{"compound": "NbSeSI2", "space_group": "P-1", "method": "OFR2", "harmonic mean of the directional hole effective masses [mₑ]": 1.541}
{"compound": "KNa2YBr3Cl3", "space_group": "P1", "method": "DFT (r2SCAN)", "remark": "doubtful", "harmonic mean of the directional hole effective masses [mₑ]": 5.165}